Simulation summary

1. Ca2ThF6 (P63/mmc), (11-22) surface: r²SCAN+rVV10 (remark: perhaps lowered by a distortion) surface energy σ 0.7 J/m²
2. Al<sub>4</sub>La<sub>4</sub>BaLi<sub>10</sub>SiO<sub>20</sub> (Cm, No. 8), (10-1)-oriented surface: DFT (r2SCAN) surface energy σ 1.2 J/m²